Calculated properties

Task: estimate the HSE06+D3 result for triclinic C8H26Al2N4 (P-1, #2) (+2% (001) biaxial strain).
Answer: lattice parameter a 6.196 Å, unit-cell parameter b 6.969 Å, lattice parameter c 8.467 Å, theoretical density 1.134 g cm⁻³, mean nearest-neighbor separation 1.180 Å and smallest first-neighbour distance of carbon 1.091 Å